{"compound": "MoN", "space_group": "P-62m", "method": "DFT-PBEsol", "density of states within about 0.2 eV of the Fermi energy [states/eV per atom]": 0.814, "ħω_p (directional average) [eV]": 4.328, "Drude ħω_p (ab-plane component) [eV]": 4.324, "intraband plasma energy for polarisation parallel to the c axis [eV]": 4.334, "ρ × λ (directional average) [10⁻¹⁶ Ω m²]": 9.130, "ρ_0λ within the basal plane [10⁻¹⁶ Ω m²]": 9.927}
{"compound": "Pt4HfSe9Te", "space_group": "P3m1", "method": "r2SCAN+rVV10+SOC", "E_f [eV per atom]": -0.59}
{"compound": "Mn2GeS4", "space_group": "I-42m", "method": "DFT-r2SCAN", "remark": "doubtful: it relaxed to a cell whose proportions differ from the given one's by over 8%", "largest atomic spin magnetic moment [μB]": 4.264, "experiment": "Mn2GeS4 (orthorhombic, Pnma): ordered moment = 4.7 μB (for Mn, 4.2 K)"}
{"compound": "PbSiO4", "space_group": "P-421m", "system": "on the lattice of SnSiO4", "method": "DFT-HSE06", "calculated lowest direct bandgap [eV]": 2.598}